Calculated properties

- Pd2InO4 (I41/a), neutral In vacancy, 28-atom cell: r2SCAN meta-GGA average outward relaxation of the first-neighbor shell around the defect 0.160 Å, largest displacement magnitude among host-lattice atoms 0.212 Å
- Fe9Pt2Ni (P4/mmm), neutral Fe-on-Ni antisite, 48-atom cell: DFT (PBEsol) average outward relaxation of the first-neighbor shell around the defect 0.003 Å, largest displacement magnitude among host-lattice atoms 0.026 Å
- ordered Hf$_{0.5}$Zr$_{0.5}$Ta$_2$ (F$\bar{4}$3m, No. 216), neutral Ta vacancy (V$_{\mathrm{Ta}}$), calculated in a cell of 24 atoms: r2SCAN meta-GGA average outward relaxation of the first-neighbor shell around the defect -0.364 Å, largest displacement magnitude among host-lattice atoms 0.451 Å
- GaMg$_6$Zn (C2/m, No. 12), neutral Mg vacancy (V$_{\mathrm{Mg}}$) (next to 1 Ga, 10 Mg and 1 Zn), calculated in a cell of 32 atoms: r2SCAN meta-GGA average outward relaxation of the first-neighbor shell around the defect -0.085 Å, largest displacement magnitude among host-lattice atoms 0.254 Å